Calculated properties

Within r²SCAN+rVV10 on rescaled PBEsol geometries, the (320) facet of Cu (space group No. 225) (unreconstructed, vicinal to (110)) (remark: not checked against measurements) is found to have a work function of 4.41 eV. In experiments on Cu (fcc, Fm-3m), the work function is 4.65 eV (polycrystal, photoelectric).

the (0001) surface of ruthenium covered by one quarter of a monolayer of nitrogen was studied in r²SCAN+rVV10 (remark: the slab's magnetism may be an artefact; the added element's arrangement is assumed), where its work function equals 5.40 eV.

Rh(111) with 25% of its top-layer atoms replaced by Pd was studied in r²SCAN+rVV10 (remark: the slab's magnetism may be an artefact; the added element's arrangement is assumed), where its work function equals 5.18 eV.